| Formula | Space group | System | Theory | Result | experiment |
|---|---|---|---|---|---|
| ν-NdBO3 | - | - | PBE0 | volumetric mass density 5.43 g/cm^3; formation energy ΔEcp relative to the most competing phases 13 meV per atom | - |
| Na2Cu2IrO6 | C2/m, no. 12 | - | r2SCAN meta-GGA | total magnetic moment per atom 0.0 μ_B/atom | - |
| LuB2O4F | Amm2, no. 38 | - | r2SCAN meta-GGA | volume per atom 12 Å³/atom | - |
| Ti10Sn7 | P-31m | - | r2SCAN meta-GGA | volume per atom 19 Å³/atom | - |
| Cs2NaGaI6 | Fm-3m, no. 225 | - | HSE06 hybrid DFT | computed lowest direct bandgap 1.08 eV | - |
| Rb2PuF6 | R-3m | - | r2SCAN+rVV10 | bulk modulus K 18 GPa | - |
| Cs2CuPaSe4 | Fddd | - | r2SCAN+rVV10 | volumetric mass density 4.97 g/cm^3; formation energy ΔEcp relative to the most competing phases 179 meV per atom; cohesive energy Ec 4.08 eV atom⁻¹ | - |
| La2Au2ZnAl | Pmc2_1, no. 26 | spin-paired calculation | r2SCAN meta-GGA | ΔHf -0.8 eV atom⁻¹ | - |
| BaMoF5 | C2/c, no. 15 | - | r2SCAN+U | volumetric mass density 3.98 g/cm^3; formation energy ΔEcp relative to the most competing phases 45 meV per atom | - |
| LiCoSi | P4/nmm | - | DFT (PBEsol) | total magnetic moment per atom 0.0 μ_B/atom | - |
| PdPS | C2/c, no. 15 | - | HSEsol | volume per atom 18 Å³/atom | - |
| LuCuP2Se6 | P2_1, no. 4 | - | r2SCAN+rVV10 | volume per atom 25 Å³/atom | - |
| D019 Co3Pt | - | - | DFT (PBEsol) | site magnetic moment (max.) 1.78 μB; saturation magnetic polarisation Js 1.38 T; magnitude of the spin polarization at the Fermi level 54 %; energy of the lowest non-ferromagnetic order relative to the ferromagnetic state 80 meV per magnetic atom | saturation magnetisation = 1.382 T (hexagonal) |
| 15R-SiC | R3m | - | DFT (PBE) | ΔHf -0.1 eV atom⁻¹ | formation enthalpy = -65.6 kJ/mol (15R, 298 K) |
| NaMn2AsTe | P4mm | - | r2SCAN meta-GGA | ΔHf -0.7 eV atom⁻¹ | - |
| LiCaBi | F-43m, no. 216 | - | DFT (PBE) | volumetric mass density 5.31 g/cm^3; cohesive energy Ec 2.68 eV atom⁻¹ | - |